Computed values

formula & case & functional & remark & result \\
\hline
F segregants at the asymmetric 52.2° Σ75 (3 -4 0)/(2 -11 10) grain boundary in fcc Cu & lowest-energy structure located, 8.34 solutes per nm² & r2SCAN + Landauer transport & this method missed its lab check on pure metals' clean boundaries; the solute changed the boundary's structure & excess specific resistance relative to the clean boundary 0.982 fΩ m²; resistance-area product 1.18 fΩ m²; mean electron reflectance 57.9 %; ballistic Landauer conductance per unit area 0.4917 ×10¹⁵ S/m² \\
Si at the Σ11 (332)[1-10] symmetric tilt grain boundary in bcc Mo & substituting for Mo, 1.07 solute atoms per nm² & r2SCAN + Landauer transport & this method missed its lab check on pure metals' clean boundaries; may not be converged & excess specific resistance relative to the clean boundary -0.071 fΩ m²; resistance-area product 0.843 fΩ m²; mean electron reflectance 50.4 %; ballistic Landauer conductance per unit area 0.5973 ×10¹⁵ S/m² \\
interstitial H at the Σ7 (321)[-111] symmetric tilt grain boundary in CsCl-type RuAl & 3.0 at/nm² of solute & r2SCAN + Landauer transport & this method missed its lab check on pure metals' clean boundaries; may not be converged & excess specific resistance relative to the clean boundary 0.32 fΩ m²; resistance-area product 1.44 fΩ m²; mean electron reflectance 66.3 %; ballistic Landauer conductance per unit area 0.4616 ×10¹⁵ S/m² \\
S at an asymmetric GB (misorientation angle 70°, planes (10 -6 -4 1)/(8 -6 -2 -9)) in Ru (hcp) & lowest-energy structure located, 7.94 solutes per nm² & LAK + Landauer transport & the same calculation in r2SCAN missed its lab check on pure metals' clean boundaries; the solute changed the boundary's structure; a lower structure may exist & excess specific resistance relative to the clean boundary 0.394 fΩ m²; resistance-area product 1.16 fΩ m²; electron reflection coefficient R (mean), (10 -6 -4 1) side incidence 62.4 %; electron reflection coefficient R (mean), (8 -6 -2 -9) side incidence 66.9 %; ballistic Landauer conductance per unit area 0.5581 ×10¹⁵ S/m² \\